First-principles data

Al2Sc (P63/mmc), scandium-site yttrium, substituted fraction x = 1/12
functional: PBEsol
density of states within about 0.4 eV of the Fermi level: 0.596 states/eV per atom

MgLaPd2Ga (I-4m2), Ca substituting for La, 1 in 5
functional: SOGGA
density of states within about 0.4 eV of the Fermi level: 0.551 states/eV per atom

Zn5MgNi4Sr2 (Cmmm)
functional: r2SCAN
density of states within about 0.4 eV of the Fermi level: 0.484 states/eV per atom
shear modulus (Hill average): 37.61 GPa
Young's modulus (Hill average): 97.68 GPa
energy of mixing from SrNi2Zn3 and SrNi2Mg3 in the P6/mmm structure: -1.793 meV/atom
Poisson's ratio (Hill average): 0.299
longitudinal speed of sound in a polycrystal: 4.593 km/s

D022 niobium trialuminide (I4/mmm)
functional: AM05
density of states within about 0.4 eV of the Fermi level: 0.180 states/eV per atom

CuO (cupric oxide) (P42/mmc), copper-site manganese, substituted fraction x = 1/16
functional: r2SCAN+rVV10
remark: doubtful: the cells may be in different spin or electronic states, so their differences needn't come from the stated change
density of states within about 0.4 eV of the Fermi level: 0.220 states/eV per atom

ZnCu2Pd9 (P4/mmm), zinc-site cadmium, substituted fraction x = 1/4
functional: rMS-RPBEl
density of states within about 0.4 eV of the Fermi level: 0.892 states/eV per atom

A15 AuTa3 (Pm-3n), gold-site hafnium, substituted fraction x = 1/8
functional: GAM
density of states within about 0.4 eV of the Fermi level: 1.061 states/eV per atom

FeY6Te2 (P-62m)
functional: PBEsol
density of states within about 0.4 eV of the Fermi level: 1.045 states/eV per atom
spin polarisation near the Fermi level: -0.26 %
largest spin moment on one atom: 1.080 μB

InAu2Pd (I-4m2), neutral palladium on the indium site, calculated in a cell of 32 atoms
functional: PBEsol
density of states within about 0.4 eV of the Fermi level: 0.349 states/eV per atom

Ru3TiSc2Si3 (Cm), silicon-site arsenic (next to 3 Ru, 4 Sc and 2 Ti), substituted fraction x = 1/9
functional: HSE06
density of states within about 0.4 eV of the Fermi level: 0.263 states/eV per atom

1T-palladium ditelluride, tellurium-site boron, substituted fraction x = 1/18
functional: r2SCAN
density of states within about 0.4 eV of the Fermi level: 0.456 states/eV per atom

Ga3RhY3Si2 (P31m), neutral gallium on the yttrium site, calculated in a cell of 27 atoms
functional: AM05
density of states within about 0.4 eV of the Fermi level: 0.350 states/eV per atom